Calculations on trigonal Ge3Si2C (P3m1) with LDA yield a density of states within about 0.2 eV of the Fermi level of 0.097 states/eV per atom, a shear modulus (Hill average) of 65.79 GPa, a Young's modulus (Hill average) of 161.7 GPa, an elastic constant C11 of 182.2 GPa, an elastic constant C12 of 58.26 GPa and an elastic constant C13 of 44.85 GPa. Calculations on monoclinic Zn3Al (C2/m) (-2% biaxial strain in the (010) plane) with r2SCAN yield a density of states within about 0.2 eV of the Fermi level of 0.259 states/eV per atom and a mean Fermi velocity of 14.02 10⁵ m/s. Calculations on trigonal Pt2Zn2Sn (P-3m1) with PBEsol yield a density of states within about 0.2 eV of the Fermi level of 0.380 states/eV per atom, a Drude plasma energy (mean over directions) of 6.643 eV, a Drude plasma energy (in the basal plane) of 7.139 eV, a Drude plasma energy (along c) of 5.518 eV, a resistivity times mean free path, ρλ (mean over directions) of 10.20 10⁻¹⁶ Ω m² and a resistivity times mean free path, ρλ (in the basal plane) of 9.129 10⁻¹⁶ Ω m². Calculations on tetragonal LaRh2PtB (P4/mmm) with optB88-vdW yield a density of states within about 0.2 eV of the Fermi level of 0.195 states/eV per atom. With HSE06, we obtain for tetragonal Zr3Zn2In (P4/mmm) a density of states within about 0.2 eV of the Fermi level of 0.686 states/eV per atom, a shear modulus (Hill average) of 42.45 GPa, a Young's modulus (Hill average) of 111.9 GPa, an elastic constant C11 of 128.6 GPa, an elastic constant C12 of 97.75 GPa and an elastic constant C13 of 82.15 GPa. With MS2, we obtain for tetragonal Hf5Pt3 (P-4m2) (+1% uniaxial strain along [001]) a density of states within about 0.2 eV of the Fermi level of 0.723 states/eV per atom. With r2SCAN, we obtain for orthorhombic CaCu2O3 (Cmmm) a density of states within about 0.2 eV of the Fermi level of 0.326 states/eV per atom. With WC, we obtain for orthorhombic Hf3Ti2In (Cmmm) (at 6 GPa) a density of states within about 0.2 eV of the Fermi level of 1.220 states/eV per atom. Calculations on cubic BaSrRhNiO6 (F-43m) with PBEsol+SOC (remark: doubtful: the run may have ended in a false, metastable or unconverged electronic or spin state) yield a density of states within about 0.2 eV of the Fermi level of 1.103 states/eV per atom, a largest spin moment on one atom of 0.502 μB and a largest orbital moment on one atom, in size of 0.060 μB. With mBEEF, we obtain for trigonal ZrSnS2Te2 (P3m1) a density of states within about 0.2 eV of the Fermi level of 0.160 states/eV per atom. With LDA, we obtain for AlB2-type MgB2 (-1.5% uniaxial strain along [11-20]) a density of states within about 0.2 eV of the Fermi level of 0.228 states/eV per atom, a mean Fermi velocity of 8.471 10⁵ m/s, an energy relative to the unstrained cell of 2.728 meV/atom and a uniaxial stress, positive in tension of -6.424 GPa. Calculations on hexagonal Sc2PBi (P63/mmc) (at 0.5 GPa) with HSE06 yield a density of states within about 0.2 eV of the Fermi level of 0.267 states/eV per atom. With HSE06, we obtain for tetragonal Ta3VW4 (P4/mmm) a density of states within about 0.2 eV of the Fermi level of 0.671 states/eV per atom. Calculations on Hf2Te (I4/mmm) with MS2 yield a density of states within about 0.2 eV of the Fermi level of 0.690 states/eV per atom and a mean Fermi velocity of 4.977 10⁵ m/s. With PBEsol, we obtain for monoclinic Cu2CdGeSeTe3 (Cm) a density of states within about 0.2 eV of the Fermi level of 0.057 states/eV per atom, a shear modulus (Hill average) of 21.96 GPa, a Young's modulus (Hill average) of 58.30 GPa, a Poisson's ratio (Hill average) of 0.328, a longitudinal speed of sound in a polycrystal of 3.761 km/s and a transverse speed of sound in a polycrystal of 1.904 km/s. Calculations on cubic ScMoFe4 (F-43m) with r2SCAN+rVV10 (remark: doubtful) yield a density of states within about 0.2 eV of the Fermi level of 1.095 states/eV per atom, a spin polarisation near the Fermi level of 43.47 % and a largest spin moment on one atom of 2.484 μB. With r2SCAN, we obtain for rhombohedral Ba2GaAl (R3m) a density of states within about 0.2 eV of the Fermi level of 0.476 states/eV per atom and a mean Fermi velocity of 2.611 10⁵ m/s. With LDA, we obtain for tetragonal VNi2Zn (P4/mmm) a density of states within about 0.2 eV of the Fermi level of 0.662 states/eV per atom and a mean Fermi velocity of 3.686 10⁵ m/s. Calculations on orthorhombic PdPt5Ag2 (Immm) (+0.8% uniaxial strain along [001]) with PBEsol yield a density of states within about 0.2 eV of the Fermi level of 0.951 states/eV per atom, an energy relative to the unstrained cell of 0.497 meV/atom and a uniaxial stress, positive in tension of 1.276 GPa. With HSE06, we obtain for tetragonal Ti4WCu3 (P4/mmm) (on the lattice of Ti4WZn3) a density of states within about 0.2 eV of the Fermi level of 0.589 states/eV per atom, a spin polarisation near the Fermi level of 3.81 % and a largest spin moment on one atom of 1.058 μB. Calculations on Pt2AgB (R3m) with PBEsol yield a density of states within about 0.2 eV of the Fermi level of 0.251 states/eV per atom, a mean Fermi velocity of 6.951 10⁵ m/s, an elastic constant C11 of 152.6 GPa, an elastic constant C12 of 155.6 GPa, an elastic constant C13 of 177.1 GPa and an elastic constant C33 of 245.4 GPa. With HSE06, we obtain for MgHfAu2 (Fm-3m) a density of states within about 0.2 eV of the Fermi level of 0.389 states/eV per atom and a mean Fermi velocity of 8.302 10⁵ m/s. With BEEF-vdW, we obtain for Zr2CO (Pmma) (on the lattice of Zr2CN) a density of states within about 0.2 eV of the Fermi level of 0.267 states/eV per atom. With r2SCAN+rVV10, we obtain for rhombohedral HfCoNiSi3 (R3m) (at 8 GPa) a density of states within about 0.2 eV of the Fermi level of 0.310 states/eV per atom.